First-principles data

| Formula | Space group | System | Functional | Remark | Result |
|---|---|---|---|---|---|
| CsRb3Ir2Cl2Br10 | Pmm2 | - | PET-OMat-S (machine-learned potential) | - | Voigt–Reuss–Hill shear modulus 4.50 GPa; polycrystalline Young's modulus (Hill) 11.71 GPa; highest zone-center phonon frequency of the computed cell 290.9 cm^-1; energy of mixing ΔE$_{mix}$ (reference states: Cs$_2$IrClBr$_5$ and Rb$_2$IrClBr$_5$, both in space group I4mm) 0.956 meV per atom; Poisson's ratio (Voigt–Reuss–Hill average) 0.300; longitudinal wave speed c$_L$ in a polycrystal 1.880 km/s |
| InOSc (10$\bar{1}$1) surface | R$\bar{3}$m | 8.9 Å thin film | DFT-r2SCAN | - | work function Φ 3.64 eV |
| Sr2CoWO6 | I4/m | (100) surface, 5.5 Å film | DFT-HSE06 | not the ground state; doubtful: this k-mesh is coarse for a metal | ionization energy 6.03 eV |
| BaCaGe$_2$Zn$_2$ | P$\bar{3}$m1 | - | DFT-PBEsol | without LO-TO splitting | ω$_{max}$(Γ) 218 cm^-1 |
| CoPt$_2$W | Cmcm | - | MACE-MPA-0 (machine-learned potential) | - | formation energy per atom -0.21 eV per atom |
| Pb5S4Se | I4/m | (001) surface, 11.9 Å film | SCAN+rVV10 | doubtful: it includes the strain energy of another functional's geometry | E$_{surf}$ 0.29 J m-2 |
| Mg$_2$PbS$_3$ | - | (11$\bar{2}$0) thin film, ~8 Å thick, indexed on the ordered crystal's axes | DFT-HSE06 | - | calculated VBM–CBM gap 2.28 eV |
| InRu$_2$Y$_3$ | P4/mmm | Zn dopant on an In site, site fraction 1/4 | r²SCAN+SOC | - | mean density of states in a window of roughly ±0.4 eV centred on E$_F$ 0.525 states/eV per atom |